DFT results

compound  space group  case  functional  remark  surface energy γ [J m⁻²]
CoAl3  R-3m  (11-20) slab, film 5.6 angstroms in thickness  r²SCAN  doubtful: it includes the strain energy of another functional's geometry  1.47
rutile vanadium(IV) oxide  -  (001) slab, film 7.1 angstroms in thickness  PBE  -  1.23
Ga3AlAs2Bi2  Cm  (010) slab, film 4.3 angstroms in thickness  PBE  -  0.32
AuCuSb2  P-3m1  (10-10) surface, 14.9 Å film  r²SCAN  doubtful: it includes the strain energy of another functional's geometry  0.35